DFT results

polar orthorhombic (Pca21) HfO2 with Mg on 3.12% of the cation sites and compensating vacancies on 1.56% of the O sites, relaxed lattice parameters and positions (zero stress), one Hf31MgO63 SQS, no configurational averaging by r²SCAN -> mean static dielectric constant at fixed strain 21.4, εa at fixed strain (static, long axis) 18.9, κ along b (static, fixed strain) 22.9, static k value along the polar c axis at fixed strain 22.3
pristine Co(0001), N atom (in C6H18N3Si; bonded to 2 C and Si) of reacted SiH(NMe2)3 (split into C6H18N3Si (on Co) and H (on Co)), surface coverage 1.19 nm⁻² by PBEsol ΔSCF on r2SCAN+rVV10 geometries (remark: its lab check passed, but had no case like this; other products may be lower; the hole is probably overscreened in this small cell) -> N 1s core-level binding energy relative to EF (calibrated against one experimental peak) 398.55 eV
bare W(110) surface, reaction Hf(NMe2)4 → C8H23HfN4* + H* (by C-H scission; Hf(NMe2)4 = tetrakis(dimethylamido)hafnium) at a full inhibitor layer of trimethoxy(phenyl)silane (bound by SiPh(OMe)3 → SiC9H13O3* + ½ H2; 1.3 per nm²), surface cell area 1.48 nm² by r2SCAN+rVV10 -> q_Bader of the reacting W atom at the transition state 0.23 e, q_Bader of the reacting C atom at the transition state 0.25 e, q_Bader of the reacting H atom at the transition state -0.18 e
β-Ga2O3, Ni_Ga defect, octahedral Ga site, charge -1, 2 unpaired electrons by HSE06 -> 5th to 6th shortest Ni–O interatomic distance 2.13 Å, bond-stretching force constant k between Ni and its 5th through 6th closest O atoms 1.4 eV/Å²
C-type Sc2O3, Mg_Sc–N_O complex, charge +2, C1 symmetry, atom: the defect's N, with 1 O, 1 Mg and 2 Sc as neighbours by r²SCAN -> maximum eigenvalue of the atom's 3×3 on-site Hessian block (all other atoms frozen) 55.6 eV/Å², second-largest eigenvalue of the single-atom Hessian (all other atoms frozen) 5.18 eV/Å², minimum principal value of the onsite force-constant tensor Φii (all other atoms clamped) 2.31 eV/Å²
F on Se's site in free-standing monolayer 1T-ZrSe2 by rev-vdW-DF2 (remark: a shallow level, mostly set by the cell's size; depends on the cell's size; such values missed their lab check) -> (1+/0) level relative to the valence band maximum 0.32 eV, (1+/0) level's depth below the conduction band minimum 0.13 eV, ε(+1/0) − E_vac -5.44 eV
the gas-phase oxidative addition Pt(CH3)2 + SiH2Cl2 → PtH(SiHCl2)(CH3)2 by ωB97X-D3(BJ) (remark: a species has a lower, rearranged form; the bond is only partly broken in the product) -> Hirshfeld charge on Pt in the product 0.23 e
180° domain wall parallel to (10-10) in SiC (wurtzite, P6_3mc), IDB*, zigzag orientation, biaxial strain ε = -4% in the plane normal to [0001] by r2SCAN+rVV10 -> ⟨d(Si)⟩ in the domain interior 1.840 Å, mean Si bond length at the domain wall 1.827 Å, ⟨d(Si)⟩, saddle point of wall motion 1.817 Å
W-site Zn in free-standing 2H-WSe2 single layer by HSE06 (remark: such values missed their lab check) -> (1-/2-) level relative to the valence band maximum 2.12 eV, (1-/2-) level's depth below the conduction band minimum -0.04 eV, ε(-1/-2) − E_vac -3.36 eV
wurtzite AlN co-doped with Ca (16.7% of cation sites) and Si (16.7% of cation sites), (0001)-oriented film at -3% biaxial strain, single Al32Ca8Si8N48 special quasirandom structure by HSE06 on r2SCAN+rVV10 geometries (remark: this method missed its lab check) -> theoretical bandgap energy (counting any defect levels) 3.9 eV
α-AlF3(01-12) with a single AlF3 ad-unit, ligand transfer F* + HCOOH → HCOO* + HF, which hands HCOO to the added Al atom (originally bonded to 5 F), 1.92 nm² supercell by rev-vdW-DF2//r2SCAN+rVV10 (remark: not checked against measurements) -> pre-reaction adsorption energy, negative for a bound state -1.88 eV, final-state energy before desorption, relative to the separated reactants -0.85 eV, net reaction energy including product desorption, relative to the separated reactants, for the lowest-energy surface form found -0.20 eV
bare bixbyite In2O3(111), Cl atom (in Cl3Hf; bonded to Hf; Cl-Hf 2.32 Å) of the adsorbed product of the step HfCl4 → HfCl3* + Cl*, coverage 0.56 per nm² by r2SCAN on r2SCAN+rVV10 geometries (remark: the product may have lower forms) -> Bader charge on Cl in the ground state -0.60 e, final-state Bader charge of Cl, including the core-hole charge 0.11 e, adsorbate Bader electron gain in the core-hole state (overstates charge transfer) 0.21
Ba dissolved interstitially in a-SiCN:H with 39% H, q = +2, average of the lowest-energy sites of the cells by r²SCAN (remark: the glass is a bond-switching model) -> Bader charge on the Ba atom 1.61 e, spin moment of the whole cell (N↑ − N↓) 0 Bohr magnetons
the gas-phase reaction CH3C(CH3)C(CH3)CH3 → CH3C(CH3)CCH3 + CH3 by r2SCAN+rVV10//PBE0-D3(BJ) (remark: not checked against measurements) -> ΔrH(298 K) 367.3 kJ mol⁻¹
bare Ru(0001), reaction RuO4 → RuO3* + O* at a full inhibitor layer of 3-hexyne (bound by hexyne → C6H9* + ½ H2; 3.2 per nm²), less one molecule per cell,, 1.57 nm² cell, gas at 10 Pa by transition-state theory on rev-vdW-DF2//r2SCAN+rVV10 (remark: not checked against measurements; from a constrained structure, not a true saddle; with estimated vibrations) -> activation energy of the reaction from the adsorbed state, from the local Arrhenius slope at 250 °C 0.38 eV, log k (base 10, k in s⁻¹) for the surface reaction from the adsorbed state at 250 °C 9.6, lg of the reactive collision probability at the surface at 250 °C 0.0
monoclinic HfO2(010) between W(110) electrodes with 5.6 more O per nm², O atom (bonded to 2 Hf at 2.02 to 2.05 Å and 1 W at 2.05 Å; 1.9 Å into the monoclinic HfO2(010) from the electrode's outer plane) in a stack by PBEsol ΔSCF on r2SCAN geometries (remark: atoms' shifts narrowly missed their lab check; one small model of the interface; the shift's zero is unsure by a few tenths of an eV) -> O 1s binding energy shift relative to the average in monoclinic HfO2(010) at 3 to 5.5 Å from the metal -0.17 eV, initial-state (IS) core-level shift ΔEIS of O 1s, with the mean binding energy 3 to 5.5 Å away from the metal in monoclinic HfO2(010) taken as zero 0.30 eV, final-state contribution to the O 1s core-level shift relative to the mean line 3 to 5.5 Å from the metal in monoclinic HfO2(010) -0.47 eV
pristine Cu(111), C atom (in C4FeO4; bonded to O and Fe, and to Cu of the surface; one of 2 alike) of reacted Fe(CO)5 (split into C4FeO4 (on Cu) and CO (on Cu)), surface coverage 1.14 nm⁻² by r2SCAN+rVV10 (remark: other products may be lower) -> length of the C–O bond 1.17 Å, length of the C–Fe bond 1.82 Å, r(C_ads–Cu_surf) 2.11 Å, vertical offset Δz from the highest non-H atom of the pre-adsorption surface 2.1 Å
otherwise uncovered germanium (001) surface with 2×1 periodicity, reaction SiH2* → SiH* + H* (decomposition of an adsorbed fragment; the group's H moves to a surface Ge atom that is bonded to its site) bridging neighbouring atoms of two dimers in one row (Ge and Sn), 2.56 nm² supercell by HSE06-D3(BJ)//r2SCAN+rVV10 (remark: not checked against measurements; other bonds change too; the initial surface has a lower form; the surface rearranged as it relaxed) -> E_rxn 0.54 eV
N2O adsorbed on bare monoclinic HfO2(-111), coverage 0.76 per nm², intact by rev-vdW-DF2//r2SCAN+rVV10 -> electronic adsorption energy ΔE_ads, exothermic negative -0.42 eV
aqueous cleavage of the Si-H bond of Si(OSiH3)3-H (a cluster model of silicon's native oxide) by water, 3 additional explicit water molecules, pure water, associative mechanism by r2SCAN-D4/SMD//B3LYP-D4 (remark: this method missed its lab check) -> relative Gibbs energy of the pre-reactive complex (25 °C, separated reactants as zero) 24.5 kJ mol⁻¹, free energy of activation from the separated reactants to the first transition state at 25 °C (Si–O bond formation with 2 hydrogen transfers) 74.1 kJ mol⁻¹, G_rel of the intermediate (adduct, 25 °C, separated reactants as reference) 68.8 kJ mol⁻¹, free energy of the second transition state (Si–H bond breaking and hydrogen transfer) with respect to the isolated reactants at 25 °C 87.3 kJ mol⁻¹, ΔGPC relative to isolated reactants (T = 25 °C) -72.6 kJ mol⁻¹
the reaction AlHF* → AlF* + H* on Mo(110) by r2SCAN+rVV10//rev-vdW-DF2 (remark: the same calculation in rev-vdW-DF2 missed its lab check) -> Ea from the adsorbed reactant 0.05 eV
a-InGaZnO (In:Ga:Zn = 3:1:1), O atom (bonded to 3 In and 1 Ga at 1.81 to 2.29 Å), quenched structure 2, no defects by LAK on r2SCAN geometries (remark: such values missed their lab check; a learned potential made the glass) -> oxygen-17 quadrupolar coupling C_Q -3.07 MHz
intermediate species in the vapor-phase ligand exchange of MoI4 with BH3 producing MoHI3 and BH2I, spin triplet, original bonds retained alongside the new ones by ωB97X-V -> B-I internuclear distance for the bond formed in going from reactants to products 2.23 Å, Mayer bond order for the boron–iodine bond established in the course of the reaction 0.90
the gas-phase reaction RuCpCl(CO)2 → RuCl(CO)2 + Cp by r2SCAN-D4//PBE0-D3(BJ) (remark: not checked against measurements) -> bond dissociation enthalpy at 298 K 317.8 kJ mol⁻¹
GaF3(01-12) at its fivefold site, reaction Ga(py)* + pyridine(g) → Ga(py)2* (py = pyridine) at a top Ga atom (originally bonded to 5 F), 2.01 nm² cell by ωB97M-V//r2SCAN+rVV10 (remark: not checked against measurements; a state may be metastable) -> energy change on ligand uptake 0.21 eV
low-cristobalite SiO2(101) with single (non-geminal) silanols at an areal density of 4.9 nm⁻², ordered monolayer of the silanetriol C6H3F5O3Si (O-H* + R-Si(OH)3 → O-Si(OH)2R* + H2O, R = pentafluorophenyl), Γ = 2.45 molecules nm⁻², 1/cell by optB88-vdW on rev-vdW-DF2 geometries (remark: this kind of calculation missed its lab check; such changes were mostly too negative; the silanes aren't cross-linked) -> ΔΦ (vacuum level shift, no band bending) 0.63 eV
Si dangling bond back-bonded to three O atoms near the interface of SiO2 on the polar (0001) and (000-1) faces of 4H-SiC, 4.6 Å into the amorphous SiO2 from interface 1, the Si face, (0001), of 4H-SiC against SiO2, total charge 0, reaction: Si-F + H2O → Si-OH + HF by HISS (remark: one path at one site in one model; the bonds that change differ from those named; an end point may not be fully relaxed; not checked against measurements) -> IS energy vs. isolated neutral passivated site + H2O(g) -0.15 eV, relative energy of the transition structure (zero: neutral passivated defect alone + gaseous H2O) 1.51 eV, energy of the final state with respect to the neutral passivated site alone and a free H2O molecule 0.26 eV
neutral Be atom interacting with a neutral La atom in vacuum, lowest state found, a positive value means La is the positive end of the dipole by scalar-relativistic r2SCAN -> electric dipole moment at an internuclear distance of 0.125 Å 1.79 D, electric dipole moment at an internuclear distance of 0.15 Å 2.11 D, electric dipole moment at an internuclear distance of 0.2 Å 2.15 D, electric dipole moment at an internuclear distance of 0.25 Å 2.08 D, electric dipole moment at an internuclear distance of 0.3 Å 2.03 D, electric dipole moment at an internuclear distance of 0.35 Å 1.88 D
melt-quenched amorphous InGaZnO4 (quench rate 3 K/ps), In atom (bonded to 5 O; 3.02 Å from the defect) at an O vacancy (charge 0; the missing O was bonded to 2 In, 1 Ga and 1 Zn; nearest metals Zn at 1.5 Å, In at 1.9 Å, Ga at 2.1 Å, In at 3.0 Å and Ga at 3.6 Å) by HSE06 on r2SCAN geometries (remark: such values missed their lab check, which had only other elements; a learned potential made the glass; includes a lasting rearrangement of the glass; the sign means little, as η is near 1) -> ¹¹⁵In NQCC (C_Q) -313 MHz
clean GaN(10-10), reaction Mg (adatom) + Ga (top layer) → Mg (top layer) + Ga (adatom) (an adatom's exchange into the top layer), 1.32 nm² cell by r2SCAN+rVV10 -> E_ZPE(TS) − E_ZPE(initial state) -0.02 eV, ΔE_ZPE of the reaction 0.01 eV
the gas-phase dissociative electron attachment e⁻ + GaMe2(acac) → GaMe(acac) + CH3⁻, acac: acetylacetonato by ωB97M-V//ωB97X-D3(BJ) (remark: not checked against measurements) -> 0 K thermochemical threshold energy 3.33 eV
aqueous [Bi(C2H5NO2)(OH)(H2O)3]²⁺, distorted pentagonal pyramidal, singlet, ligand bound by 2 carboxyl O, protonated at amine N; ligand, in any protonation state: glycinate by B3LYP-D4/C-PCM with no outer waters -> shortest Bi–O bond distance to the ligand's carboxyl O 2.476 Å, length of the longest bismuth–carboxyl oxygen bond 2.559 Å, Bi–OH distance 2.112 Å, r_min(Bi–O_water) 2.498 Å, greatest bismuth–oxygen bond length to an aqua ligand 2.517 Å